Q: What does RPBE give for P replacing Si at the coincidence-lattice interface between Ti(0001) and Si-terminated CoSi2(111) (one solute atom per 0.86 nm², matched at 7:12 surface cells, rotated by 10.9°, Ti strained by -2.2% and -2.2%) (remark: the same calculation in r2SCAN missed its lab check; an idealized interface, with no sites tried inside the Ti; the partner has distorted; the fracture surfaces are metastable; the interface was relaxed in a higher electronic state; the conductor would break within itself first)?
A: The Rice-Wang strengthening energy per solute atom (positive = strengthening, negative = embrittling), solute remaining on the Ti surface is -0.39 eV.

Task: estimate the DFT-PBEsol result for Zn at the Mo(110)/β-Si3N4(0001) coincidence interface (one solute atom per 1.05 nm², matched at 15:2 surface cells, rotated by 19.5°, Si3N4 strained by 3.6% and 1.5%) (remark: the same calculation in r2SCAN missed its lab check; an idealized interface, with no sites tried inside the Si3N4; the fracture surfaces are metastable; the parted face has a broken bond, near which the guest sits; includes a transfer of charge that parted faces wouldn't have).
Answer: solute-induced change in the work of separation per solute atom in the Rice-Wang model, solute on the Si3N4 side after fracture (negative = embrittling) -1.65 eV

Q: What does DFT-r2SCAN give for Mg at the fcc Al Σ19(331)[1-10] symmetric tilt grain boundary (one solute atom per 0.87 nm²) (remark: only its sign was checked against measurements)?
A: The Rice-Wang change in cleavage work per impurity atom (negative when embrittling), impurity at its minimum-energy site on either cleaved surface is -0.26 eV and the Δ(2γ_int), solute at its most stable site on either fracture surface is -0.05 J/m^2.

Task: estimate the DFT-r2SCAN result for B at the coincidence boundary between Ir (111) and TiN (001) (one solute atom per 1.02 nm², matched at 16:11 surface cells, rotated by 4.3°, TiN strained by 3.6% and 0.3%) (remark: this method missed its lab check; an idealized interface, with no sites tried inside the TiN).
Answer: solute-induced change in the work of separation per solute atom in the Rice-Wang model, solute on the TiN side after fracture (negative = embrittling) 3.12 eV and change in work of separation per unit area, solute on the TiN fracture surface 0.49 J/m^2

Q: What does DFT-r2SCAN give for the Cu_Al substitutional defect at the Al3Sc(111)/Ti(0001) coincidence-lattice interface (one solute atom per 0.87 nm², matched at 1:4 surface cells, rotated by 0°, Ti strained by -1.6% and -1.6%) (remark: this method missed its lab check; an idealized interface, with no sites tried inside the Ti; the conductor would break within itself first)?
A: The solute-induced change in the work of separation per solute atom in the Rice-Wang model, solute on the Al3Sc side after fracture (negative = embrittling) is 0.21 eV and the change in work of separation per unit area, solute on the Al3Sc fracture surface is 0.04 J/m^2.

Task: estimate the DFT-PBEsol result for Rh solute atom at a CSL interface of Cu(111) and Ru(0001) (one solute atom per 0.72 nm², matched at 13:12 surface cells, rotated by 16.1°, Ru strained by -2.7% and -2.7%) (remark: the same calculation in r2SCAN missed its lab check; an idealized interface, with no sites tried inside the Ru; the conductor would break within itself first).
Answer: Rice-Wang strengthening energy per solute atom (positive = strengthening, negative = embrittling), solute remaining on the Cu surface 0.22 eV

Q: What does DFT-PBEsol give for the Ti impurity at a coherent Rh(111)–Ru(0001) interface (one solute atom per 0.75 nm², matched at 1:1 surface cells, rotated by 0°, Ru strained by -0.6% and -0.6%) (remark: the same calculation in r2SCAN missed its lab check; an idealized interface, with no sites tried inside the Ru; the conductor would break within itself first)?
A: The Rice-Wang strengthening energy per solute atom (positive = strengthening, negative = embrittling), solute remaining on the Ru surface is 1.63 eV.

Task: estimate the RPBE result for F interstitial at the (10-12) twin boundary in WC-type TaN (one solute atom per 0.69 nm²) (remark: not checked against measurements).
Answer: ΔW_sep per solute atom (Rice-Wang), as-cleaved solute site, negative for embrittlement -2.33 eV

Q: What does RPBE give for Cu substituting for Co at the coincidence interface of Si-terminated CoSi2(111) with N-terminated wurtzite AlN(000-1) (one solute atom per 1.10 nm², matched at 9:13 surface cells, rotated by 13.9°, AlN strained by 0.7% and 0.7%) (remark: the same calculation in r2SCAN missed its lab check; an idealized interface, with no sites tried inside the AlN; the conductor would break within itself first; includes a transfer of charge that parted faces wouldn't have)?
A: The solute-induced change in the work of separation per solute atom in the Rice-Wang model, solute on the AlN side after fracture (negative = embrittling) is 0.83 eV.

Q: What does DFT-r2SCAN give for O at the Σ17 (530)[001] STGB in bcc W (one solute atom per 0.88 nm²) (remark: only its sign was checked against measurements)?
A: The Rice-Wang change in cleavage work per impurity atom (negative when embrittling), impurity at its minimum-energy site on either cleaved surface is -2.88 eV and the Δ(2γ_int), solute at its most stable site on either fracture surface is -0.53 J/m^2.

Task: estimate the RPBE result for Co substituting for Al at the Σ3 (112)[1-10] symmetric tilt grain boundary in CsCl-type RhAl (one solute atom per 0.87 nm²) (remark: not checked against measurements).
Answer: Rice-Wang change in cleavage work per impurity atom (negative when embrittling), impurity at its minimum-energy site on either cleaved surface 0.34 eV

Q: What does DFT-PBEsol give for Mn at the (11-24)[1-100] symmetric tilt grain boundary of hcp Ru (one solute atom per 0.65 nm²) (remark: only its sign in r2SCAN was checked against measurements)?
A: The Rice-Wang change in cleavage work per impurity atom (negative when embrittling), impurity at its minimum-energy site on either cleaved surface is -0.69 eV.

Q: What does DFT-r2SCAN give for P at the Cu/rock-salt TaN coincidence interface (Cu(111) ∥ TaN(111), Ta-terminated) (one solute atom per 0.72 nm², matched at 13:9 surface cells, rotated by 13.9°, TaN strained by -2.3% and -2.3%) (remark: this method missed its lab check; an idealized interface, with no sites tried inside the TaN; the partner has distorted; the conductor would break within itself first)?
A: The solute-induced change in the work of separation per solute atom in the Rice-Wang model, solute on the TaN side after fracture (negative = embrittling) is -1.60 eV and the change in work of separation per unit area, solute on the TaN fracture surface is -0.36 J/m^2.

Q: What does DFT-r2SCAN give for Sb segregant at the Ti-terminated Cu(111)/TiN(111) coincidence interface (one solute atom per 0.66 nm², matched at 4:3 surface cells, rotated by 30°, TiN strained by -2.4% and -2.4%) (remark: this method missed its lab check; an idealized interface, with no sites tried inside the TiN; the conductor would break within itself first)?
A: The Rice-Wang strengthening energy per solute atom (positive = strengthening, negative = embrittling), solute remaining on the Cu surface is -1.42 eV and the areal change in interface separation energy caused by the solute, solute left on the Cu surface is -0.34 J/m^2.

Q: What does RPBE give for Ar impurity at the bcc-Mo Σ19(116)[1-10] STGB (one solute atom per 0.61 nm²) (remark: only its sign in r2SCAN was checked against measurements)?
A: The ΔW_sep per solute atom (Rice-Wang), as-cleaved solute site, negative for embrittlement is -4.42 eV.

Q: What does RPBE give for Mo segregant at the N-terminated Rh(111)/TiN(111) coincidence interface (one solute atom per 1.00 nm², matched at 16:13 surface cells, rotated by 13.9°, TiN strained by -0.4% and -0.4%) (remark: the same calculation in r2SCAN missed its lab check; an idealized interface, with no sites tried inside the TiN)?
A: The Rice-Wang strengthening energy per solute atom (positive = strengthening, negative = embrittling), solute remaining on the Rh surface is 0.19 eV.

Q: What does RPBE give for substitutional Ni on Si sites at the MoSi2(110)/TiN(111) interface (tetragonal MoSi2, Ti-terminated TiN) (one solute atom per 0.71 nm², matched at 4:9 surface cells, rotated by 0.1°, TiN strained by 0.9% and 0.6%) (remark: the same calculation in r2SCAN missed its lab check; an idealized interface, with no sites tried inside the TiN; the conductor would break within itself first)?
A: The solute-induced change in the work of separation per solute atom in the Rice-Wang model, solute on the MoSi2 side after fracture (negative = embrittling) is -0.66 eV.

Task: estimate the DFT-PBEsol result for interstitial N in the coincidence interface of θ-CuAl2(001), terminated by Al, with WC-type TaN(0001), terminated by Ta (one solute atom per 1.08 nm², matched at 3:15 surface cells, rotated by 15°, TaN strained by 0.1% and -3.7%) (remark: the same calculation in r2SCAN missed its lab check; an idealized interface, with no sites tried inside the TaN; the conductor would break within itself first; the fracture surfaces are metastable).
Answer: solute-induced change in the work of separation per solute atom in the Rice-Wang model, solute on the TaN side after fracture (negative = embrittling) -0.94 eV

Task: estimate the DFT-r2SCAN result for Ti substituting for Al at the coincidence interface of Al3Sc(111) with Ta-terminated WC-type TaN(0001) (one solute atom per 0.87 nm², matched at 1:4 surface cells, rotated by 0°, TaN strained by -1.6% and -1.6%) (remark: this method missed its lab check; an idealized interface, with no sites tried inside the TaN; the host has moments that may be an artifact; the conductor would break within itself first).
Answer: solute-induced change in the work of separation per solute atom in the Rice-Wang model, solute on the TaN side after fracture (negative = embrittling) 0.23 eV and change in work of separation per unit area, solute on the TaN fracture surface 0.04 J/m^2

Task: estimate the RPBE result for Pt-doped Cu Σ5 (210)[001] symmetric tilt grain boundary (fcc) (one solute atom per 0.86 nm²) (remark: only its sign in r2SCAN was checked against measurements).
Answer: Rice-Wang change in cleavage work per impurity atom (negative when embrittling), impurity at its minimum-energy site on either cleaved surface 0.15 eV

Task: estimate the RPBE result for B-segregated Ru(0001)/wz-AlN(000-1) coincidence interface, N-terminated (one solute atom per 0.76 nm², matched at 4:3 surface cells, rotated by 30°, AlN strained by 0.5% and 0.5%) (remark: the same calculation in r2SCAN missed its lab check; an idealized interface, with no sites tried inside the AlN).
Answer: Rice-Wang strengthening energy per solute atom (positive = strengthening, negative = embrittling), solute remaining on the Ru surface -0.27 eV

Task: estimate the DFT-r2SCAN result for Ti replacing Ni at the (111) twin boundary in NiSi with the MnP structure (one solute atom per 1.14 nm²) (remark: not checked against measurements; may depend strongly on the coverage; the cut leaves faces that lie above the crystal's plain ones).
Answer: Rice-Wang change in cleavage work per impurity atom (negative when embrittling), impurity at its minimum-energy site on either cleaved surface -0.32 eV, Δ(2γ_int), solute at its most stable site on either fracture surface -0.04 J/m^2 and E_seg^FS (substitutional in bulk NiSi → lowest-energy site on either fracture surface, negative = bound) -1.83 eV

Task: estimate the DFT-r2SCAN result for Ga at the coincidence interface of Cu(111) with Si-terminated 3C-SiC(111) (one solute atom per 0.72 nm², matched at 13:9 surface cells, rotated by 13.9°, SiC strained by -1.4% and -1.4%) (remark: this method missed its lab check; an idealized interface, with no sites tried inside the SiC; the conductor would break within itself first; includes a transfer of charge that parted faces wouldn't have).
Answer: solute-induced change in the work of separation per solute atom in the Rice-Wang model, solute on the SiC side after fracture (negative = embrittling) -0.98 eV and change in work of separation per unit area, solute on the SiC fracture surface -0.22 J/m^2

Task: estimate the DFT-PBEsol result for Ti segregant at the N-terminated Ir(111)/WC-type TaN(0001) coincidence interface (one solute atom per 1.02 nm², matched at 16:13 surface cells, rotated by 13.9°, TaN strained by 2.7% and 2.7%) (remark: the same calculation in r2SCAN missed its lab check; an idealized interface, with no sites tried inside the TaN; the fracture surfaces are metastable).
Answer: solute-induced change in the work of separation per solute atom in the Rice-Wang model, solute on the TaN side after fracture (negative = embrittling) 0.30 eV

Task: estimate the rev-vdW-DF2 result for interstitial F at the coincidence interface of NiAl(110) with two sheets of graphene (one solute atom per 1.04 nm², matched at 9:20 surface cells, rotated by 30°, graphene strained by 0.8% and -1.2%) (remark: the same calculation in r2SCAN missed its lab check; an idealized interface, with no sites tried inside the graphene).
Answer: segregation-induced change in the ideal work of separation per solute atom left on the graphene side (Rice-Wang, negative = embrittling) 2.64 eV

Q: What does DFT-PBEsol give for Zr segregated to the coincidence interface between Mo(110) and Si-terminated 3C-SiC(111) (one solute atom per 0.84 nm², matched at 6:5 surface cells, rotated by 19.5°, SiC strained by 2.3% and 0.2%) (remark: the same calculation in r2SCAN missed its lab check; an idealized interface, with no sites tried inside the SiC; includes a transfer of charge that parted faces wouldn't have)?
A: The solute-induced change in the work of separation per solute atom in the Rice-Wang model, solute on the SiC side after fracture (negative = embrittling) is 0.62 eV.

Q: What does DFT-r2SCAN give for interstitial C at the Σ5 (310)[001] symmetric tilt grain boundary in θ-CuAl2 (one solute atom per 0.91 nm²) (remark: not checked against measurements; on the faces it's nearly two separate defects; the fracture surfaces are metastable)?
A: The Rice-Wang change in cleavage work per impurity atom (negative when embrittling), impurity at its minimum-energy site on either cleaved surface is -0.52 eV, the Δ(2γ_int), solute at its most stable site on either fracture surface is -0.09 J/m^2 and the free-surface segregation energy ΔE_seg^FS in CuAl2, relative to the solute on an interstitial bulk site, for the most stable site on either fracture surface (negative = segregation favored) is -0.81 eV.

Task: estimate the RPBE result for Hf at the Σ11 (113)[1-10] symmetric tilt grain boundary in fcc Ir (one solute atom per 0.86 nm²) (remark: only its sign in r2SCAN was checked against measurements).
Answer: ΔW_sep per solute atom (Rice-Wang), as-cleaved solute site, negative for embrittlement 0.10 eV

Task: estimate the DFT-PBEsol result for Ni segregant at the N-terminated Rh(111)/WC-type TaN(0001) coincidence interface (one solute atom per 1.00 nm², matched at 16:13 surface cells, rotated by 13.9°, TaN strained by 1.5% and 1.5%) (remark: the same calculation in r2SCAN missed its lab check; an idealized interface, with no sites tried inside the TaN; the fracture surfaces are metastable).
Answer: solute-induced change in the work of separation per solute atom in the Rice-Wang model, solute on the TaN side after fracture (negative = embrittling) 0.20 eV

Q: What does DFT-r2SCAN give for Cu-segregated Mo(110)/wz-AlN(000-1) coincidence interface, N-terminated (one solute atom per 0.84 nm², matched at 6:5 surface cells, rotated by 19.5°, AlN strained by 1.4% and -0.6%) (remark: this method missed its lab check; an idealized interface, with no sites tried inside the AlN)?
A: The Rice-Wang strengthening energy per solute atom (positive = strengthening, negative = embrittling), solute remaining on the Mo surface is 0.04 eV and the areal change in interface separation energy caused by the solute, solute left on the Mo surface is 0.01 J/m^2.

Q: What does RPBE give for C in an interstitial site at the N-terminated wurtzite-AlN(000-1)/NiAl(110) coincidence interface (one solute atom per 0.93 nm², matched at 8:11 surface cells, rotated by 12.4°, AlN strained by 3.7% and -2.7%) (remark: the same calculation in r2SCAN missed its lab check; an idealized interface, with no sites tried inside the AlN; the conductor would break within itself first; includes a transfer of charge that parted faces wouldn't have)?
A: The solute-induced change in the work of separation per solute atom in the Rice-Wang model, solute on the AlN side after fracture (negative = embrittling) is -3.08 eV.

Q: What does RPBE give for Ni-site Zn at the [1-10] symmetric tilt Σ3 (111) grain boundary in CsCl-type NiAl (one solute atom per 0.57 nm²) (remark: not checked against measurements; the fracture surfaces are metastable)?
A: The Rice-Wang change in cleavage work per impurity atom (negative when embrittling), impurity at its minimum-energy site on either cleaved surface is -0.90 eV.